Computed values

atomic H adsorbed on hydroxylated MgO(111), with 13.1 bridging OH per nm², coverage of 1.09 nm⁻² by RPBE-D3//r2SCAN+rVV10 (remark: not checked against measurements; the program warned about an electronic state; a self-trapped state could be lower; the gap nearly closes, so it's sensitive to the cell and method) → adsorption energy (negative if bound) -0.54 eV, adsorption energy (against half a free H2 molecule) 1.75 eV
the reaction SiClF* → SiF* + Cl* on Si-terminated CoSi2(111) by RPBE//rev-vdW-DF2 → activation barrier from the adsorbed reactant 0.90 eV
intergranular diffusion of Te along the Σ9 (221)[1$\bar{1}$0] symmetric tilt boundary in fcc Ag by r2SCAN meta-GGA (remark: this method missed its lab check; may depend on the cell's width) → activation energy in the easiest direction minus the bulk's -0.63 eV, activation energy in the easiest direction minus the bulk's, plus the segregation energy -0.97 eV
gas-phase reaction PdCp(allyl) + NH3 → PdCp(NH2) + propene by PBE0-D3(BJ) (remark: not checked against measurements; the saddle lies below the separated products; the barrier from the reactants' complex may be much higher) → activation enthalpy at 298 K (one step, from separated reactants) 87.4 kJ/mol, activation entropy at 298 K and 1 bar (one step, from separated reactants) -150 J/(mol K)